First-principles data

r2SCAN predicts that the La-Rh-Ir compound La8RhIr5 (I-4, #82) has a mean atoms-in-molecules (AIM) basin volume for La of 22.3 Å3, a mean atoms-in-molecules (AIM) basin volume for Rh of 29.2 Å3 and a mean atoms-in-molecules (AIM) basin volume for Ir of 31.1 Å3.
r2SCAN gives the lanthanum iridium oxide La2IrO5 (I4/m, #87) a mean atoms-in-molecules (AIM) basin volume for La of 18.2 Å3, a mean atoms-in-molecules (AIM) basin volume for Ir of 14.4 Å3 and a mean atoms-in-molecules (AIM) basin volume for O of 13.9 Å3.